Compound	Space group	Method	Remark	Result
Al$_2$ScSi	I-4m2, No. 119	MACE-MPA-0 (machine-learned potential)	-	elastic tensor component C$_{11}$ 79.03 GPa; elastic tensor component C$_{12}$ 161.9 GPa; elastic tensor component C$_{13}$ 41.01 GPa; elastic tensor component C$_{33}$ 169.6 GPa; elastic tensor component C$_{44}$ 70.94 GPa
SnIrRhHf	F-43m, No. 216	HSE06	doubtful: the cell is unstable against strain in DFT	elastic tensor component C$_{11}$ 110.4 GPa; elastic tensor component C$_{12}$ 260.6 GPa; elastic tensor component C$_{44}$ 77.29 GPa